Computed values

TASK on r2SCAN geometries predicts that F-43m CdTe containing 9.0×10²⁰ cm⁻³ of Cu_Cd defects (6.25% of Cd sites) (neutral dopants in a periodic supercell, lattice constants fixed at the undoped r2SCAN+rVV10 values, without SOC) (remark: not checked against measurements) has a spectral weight kept by the unfolded band (at the Fermi surface) of 62 %, a share of the band on Cu (at the Fermi surface) of 25 % and a share of the band on the replaced atom before doping (at the Fermi surface) of 1.1 %.
DFT (r2SCAN) predicts that F-43m SiGe containing 7.3×10²⁰ cm⁻³ of Zn_Si defects (3.12% of Si sites) (ordered alloy, neutral dopants in a periodic supercell, undoped r2SCAN lattice parameters, without SOC) (remark: not checked against measurements; the band is ill-defined at some k-points) has a spectral weight kept by the unfolded band (at the Fermi surface) of 65 %, a share of the band on Zn (at the Fermi surface) of 8.7 % and a share of the band on the replaced atom before doping (at the Fermi surface) of 1.2 %.
r2SCAN on r2SCAN+rVV10 geometries gives 2H-MoTe2 (space group P63/mmc) doped with 1.6×10²¹ cm⁻³ vanadium occupying 12.5% of the molybdenum sites (layered bulk, periodic dopants (q = 0), undoped r2SCAN+rVV10 cell, w/o SOC) (remark: not checked against measurements; the band is ill-defined at some k-points) a spectral weight kept by the unfolded band (at the Fermi surface) of 70 %, a share of the band on V (at the Fermi surface) of 20 % and a share of the band on the replaced atom before doping (at the Fermi surface) of 10 %.
TASK on r2SCAN geometries predicts that Pmc21 MgZnO2 doped with 1.3×10^21 cm^-3 Sb on Mg sites (6.25% substitution) (ordered alloy host, neutral dopants in a periodic supercell, lattice fixed at undoped r2SCAN values, Cs site, without spin-orbit coupling) (remark: not checked against measurements; another form is close in energy, and other methods may prefer it) has a spectral weight kept by the unfolded band (at the Fermi surface) of 50 %, a share of the band on Sb (at the Fermi surface) of 25 % and a share of the band on the replaced atom before doping (at the Fermi surface) of 0.5 %.